Computed values

Q: What does DFT-r2SCAN give for La3Pt4Al7 (C2/m) (remark: metallic, and in good metals electrons carry most of the heat)?
A: The K/G is 2.58, the longitudinal elastic wave velocity (vl) is 4.39 km s⁻¹, the transverse elastic wave velocity vt is 2.22 km s⁻¹, the average speed of sound is 2.48 km s⁻¹, the ΘD is 274 K and the lower limit of lattice thermal conductivity is 0.67 W m⁻¹ K⁻¹.